Formula  Symmetry  Functional  net magnetization [μB per atom]
Mn2Pt3Cu  Pmmm  DFT-r2SCAN  0.0
LaY12Co6  Im-3  DFT-r2SCAN  0.1
Mn5Fe5C4  P1  DFT-r2SCAN  1.8
Cu2InF6  P-1  r2SCAN+U  0.1
Y3In4  Immm  DFT-r2SCAN  0.1
MnPd9Bi2  P4/mmm  DFT-r2SCAN  0.0
SrMnPF  P4/nmm  DFT-r2SCAN  0.0
AmAt3  R-3  r2SCAN+rVV10  1.5
Cs3Pa2Se5F2  I4/mmm  r2SCAN+rVV10  0.0
Tl3CaMn2Cl9  P-3m1  r2SCAN+U+rVV10  0.0
Rb2MnSe3  Cmcm  r2SCAN+rVV10  0.5
Mn2Ti3O8  C2/m  r2SCAN+U  0.0
ZrCoPtIn  F-43m  DFT-r2SCAN  0.0
KNaGdTaO5  P4/nmm  DFT-r2SCAN  0.8
RaPdCl5  Immm  r2SCAN+rVV10  0.0
VWAsP  Pmn2_1  DFT-r2SCAN  0.0
LiReCl6  C2/m  r2SCAN+rVV10  0.0
Ba3PuTi2O9  P-3m1  DFT-r2SCAN  0.0
Mg2TiFeRh4  P4/mmm  DFT-r2SCAN  0.5
Cd2NiPaO6  C2/m  r2SCAN+U  0.1
Tl2UPuS4  P2/m  r2SCAN+rVV10  0.0
Ti2NiGa  P4/mmm  DFT-r2SCAN  0.0
Sr2MnCu3Ge4  P-4m2  DFT-r2SCAN  0.0
Li3CeY2S6  C2/m  DFT-r2SCAN  0.1
ZrVSi  P4/nmm  DFT-r2SCAN  0.0
RaMn(AsO4)2  C2/m  r2SCAN+U  0.0
CeGa3(BO3)4  R32  r2SCAN+U  0.1
GdLuCu2O2Te2  P4mm  DFT-r2SCAN  0.0
Sc3CuAl3  Imm2  DFT-r2SCAN  0.1
CoGa2IrO8  Cmmm  r2SCAN+U  0.0
Sr3CoRhO6  C2/c  r2SCAN+U  0.4
Ba3MgGa3  P63/mmc  DFT-r2SCAN  0.1